First-principles data

YbPt₂B [P6₂22], neutral ytterbium vacancy defect (VYb), simulation box of 36 atoms
functional: BEEF-vdW
average DOS within approximately ±0.4 eV of the Fermi level: 0.382 states/eV per atom

Ti₂C [Fd3̄m], barium substitutional on titanium (BaTi), 3.12% Ba doping
functional: OFR2
average DOS within approximately ±0.4 eV of the Fermi level: 0.564 states/eV per atom